{"formula": "amorphous InGaZnO4 of low density (5.53 g/cm³)", "case": "In atom (with a share of the trapped electrons; neighbours O at 2.08, 2.16, 2.38 and 2.40 Å; nearest metal Ga at 2.76 Å; 1.81 Å from the defect) at an O vacancy (charge 0; the missing O was bonded to 2 In and 2 Ga; nearest metals Ga at 1.7 Å, In at 1.8 Å, In at 2.4 Å, Ga at 2.5 Å and In at 3.3 Å)", "xc": "HSE06 on r²SCAN geometries", "remark": "such values missed their lab check, which had only other elements; a learned potential made the glass", "¹¹⁵In C_Q [MHz]": -350, "electric field gradient asymmetry parameter": 0.43}
{"formula": "wurtzite AlN with Zn on 4.17% of the cation sites and Sn on 4.17% of the cation sites", "case": "stress-free, one quasi-random Al44Zn2Sn2N48 cell", "xc": "DFT (LDA)", "piezoelectrically stiffened longitudinal sound velocity along the c axis [km s⁻¹]": 10.30}